Pca21 HfO2(210) on monolayer WSe2 by r²SCAN+rVV10 (remark: an idealized interface; this method failed its lab check) → frozen-ion inverse interfacial capacitance 8.9 m²/F, EOT adder in the frozen-ion approximation 3.1 Å
Fm-3m HfO2(110), distorted by relaxation, on Pm-3m FeCo(110) by r²SCAN+rVV10 (remark: an idealized interface; this method failed its lab check) → frozen-ion inverse interfacial capacitance -0.5 m²/F, EOT adder in the frozen-ion approximation -0.2 Å
trigonal La<sub>2</sub>O<sub>3</sub>(0001)/W(111) (Im-3m) stack by r²SCAN+rVV10 (remark: an idealized interface; this method failed its lab check) → frozen-ion inverse interfacial capacitance -0.9 m²/F, EOT adder in the frozen-ion approximation -0.3 Å
hexagonal BN(0001)/cubic RuAl(111) stack by r²SCAN+rVV10 (remark: an idealized interface; this method failed its lab check) → frozen-ion inverse interfacial capacitance -5.6 m²/F, EOT adder in the frozen-ion approximation -1.9 Å
P-1 HfZrO4(110) on P63/mmc Ti(10-10), which rearranged by r²SCAN+rVV10 (remark: an idealized interface; this method failed its lab check) → frozen-ion inverse interfacial capacitance -1.4 m²/F, EOT adder in the frozen-ion approximation -0.5 Å
Fm-3m SrF2(111) on Fm-3m Ni(111) by r²SCAN+rVV10 (remark: an idealized interface; this method failed its lab check) → frozen-ion inverse interfacial capacitance -0.5 m²/F, EOT adder in the frozen-ion approximation -0.2 Å
trigonal GeO<sub>2</sub>(10-10)/1L WSe<sub>2</sub> stack by r²SCAN+rVV10 (remark: an idealized interface; this method failed its lab check) → frozen-ion inverse interfacial capacitance 10.2 m²/F, EOT adder in the frozen-ion approximation 3.5 Å
tetragonal LaOF(001)/cubic Cu(100) stack by r²SCAN+rVV10 (remark: an idealized interface; this method failed its lab check) → frozen-ion inverse interfacial capacitance 0.0 m²/F, EOT adder in the frozen-ion approximation 0.0 Å
I-42m Zr3GeO8(001) on Im-3m W(100) by r²SCAN+rVV10 (remark: an idealized interface; this method failed its lab check) → frozen-ion inverse interfacial capacitance -1.5 m²/F, EOT adder in the frozen-ion approximation -0.5 Å
orthorhombic LaLuO<sub>3</sub>(111)/cubic Cu(110) stack by r²SCAN+rVV10 (remark: an idealized interface; this method failed its lab check) → frozen-ion inverse interfacial capacitance 0.8 m²/F, EOT adder in the frozen-ion approximation 0.3 Å
P21/c La2Si2O7(001) on P-6m2 WN(10-10) by r²SCAN+rVV10 (remark: an idealized interface; this method failed its lab check) → frozen-ion inverse interfacial capacitance 6.5 m²/F, EOT adder in the frozen-ion approximation 2.2 Å